Computed values

We ran DFT (r2SCAN) on tetragonal In5Sb3 (space group I4/mmm, tetragonal) and found that its K_0 is 46 GPa.
We ran DFT-LDA on zincblende gallium monophosphide (space group F-43m, cubic) and found that its K_0 is 90 GPa. In the lab, it shows a bulk modulus of 89 GPa (cubic).
When rhombohedral SnCs4GeI12 (space group R-3m, rhombohedral) is calculated with PET-OMAD-S (machine-learned potential), the K_0 is 12 GPa.
When CsRbNi2Cl6 (space group P-6m2) is calculated with r²SCAN+rVV10, the K_0 is 24 GPa.
When Ga3Se2S (space group Cm) is calculated with PET-MAD-S 1.6+D3(BJ) (machine-learned potential), the K_0 is 34 GPa.
When monoclinic Sn2GeSe6 (space group C2/m, monoclinic) is calculated with MACE-MPA-0+D3(BJ) (machine-learned potential), the K_0 is 26 GPa.
We ran PET-MAD-S 1.6 (machine-learned potential) on rhombohedral Pt3SrBa2Sb3 (space group R32, rhombohedral) and found that its K_0 is 65 GPa.
We ran SevenNet-0 (machine-learned potential) on tetragonal Al3ZnNi3Fe (space group P4mm, tetragonal) and found that its K_0 is 174 GPa.
When monoclinic GaInSb2 (space group Cm, monoclinic) is calculated with DFT (PBE), the K_0 is 45 GPa.
We ran DFT (PBEsol) on InAlGa4N6 (space group Cm) and found that its K_0 is 179 GPa.
We ran DFT (PBE) on monoclinic Al4ScYN6 (space group Cm, monoclinic) and found that its K_0 is 184 GPa.
When tetragonal RbCsBr2 (space group P4/mmm, tetragonal) is calculated with DFT (PBE), the K_0 is 13 GPa.
When hexagonal CoFeP (space group P-62m, hexagonal) is calculated with PET-OMat-S (machine-learned potential), the K_0 is 214 GPa.
We ran PET-OMat-S (machine-learned potential) on W3GeSi5 (space group Fmm2) and found that its K_0 is 207 GPa.
We ran MACE-MPA-0 (machine-learned potential) on orthorhombic NiPdGeSi (space group Pmm2, orthorhombic) and found that its K_0 is 128 GPa.
We ran DFT-LDA on orthorhombic AlInPAs (space group Pmm2, orthorhombic) and found that its K_0 is 73 GPa.
When YOI (space group P4/nmm) is calculated with PBE+D3(BJ), the K_0 is 36 GPa.
When BaSrAu10 (space group P6/mmm) is calculated with PET-OMat-S (machine-learned potential), the K_0 is 81 GPa.
When Li4Zn4As3P (space group P-43m) is calculated with DFT (PBE), the K_0 is 56 GPa.
When monoclinic Sn2GeSeTe2 (space group Cm, monoclinic) is calculated with PET-MAD-S 1.6 (machine-learned potential), the K_0 is 27 GPa.
When monoclinic NbZrTiHfO8 (space group P2, monoclinic) is calculated with SevenNet-l3i5 (machine-learned potential), the K_0 is 166 GPa.
When Al4AsP3 (space group Pm-3m) is calculated with GFN1-xTB (tight binding), the K_0 is 90 GPa.
We ran DFT (r2SCAN) on Mg2CdZnO4 (space group Amm2) and found that its K_0 is 115 GPa.
We ran GFN1-xTB (tight binding) on zinc-blende AlAs (space group F-43m) and found that its K_0 is 67 GPa. As measured, it has a bulk modulus of 77 GPa (zincblende).